First-principles data

| Compound | Symmetry | Case | Functional | Distance from the Ru atom to its nearest neighbour, Se (charge +2) [Å] | Displacement of the Ru atom from the lattice site (charge +2) [Å] | Distance from the Ru atom to its nearest neighbour, Se (charge +1) [Å] | Displacement of the Ru atom from the lattice site (charge +1) [Å] | Distance from the Ru atom to its nearest neighbour, Se (charge 0) [Å] | Displacement of the Ru atom from the lattice site (charge 0) [Å] |
|---|---|---|---|---|---|---|---|---|---|
| tetragonal MgZnSe₂ | P-4m2, No. 115 | Mg-site Ru (RuMg), atomically ordered alloy | r²SCAN+rVV10 | 2.39 | 0.01 | 2.44 | 0.03 | 2.56 | 0.00 |